First-principles data

* SC16 gallium arsenide (Pa-3): r2SCAN energy difference ΔE with respect to the zincblende phase 165.7 meV per atom
* ordered Si0.5Ge0.5 (P-6m2): r²SCANh (remark: doubtful: it includes the strain energy of another functional's geometry) energy difference ΔE with respect to the zincblende phase 12.06 meV per atom
* 2H-aluminum phosphide: HSE06 (remark: doubtful: it includes the strain energy of another functional's geometry) energy difference ΔE with respect to the zincblende phase 4.45 meV per atom
* wurtzite boron phosphide: MS2 energy difference ΔE with respect to the zincblende phase 14.14 meV per atom
* 2H-gallium antimonide: HISS (remark: doubtful: it includes the strain energy of another functional's geometry) energy difference ΔE with respect to the zincblende phase 12.64 meV per atom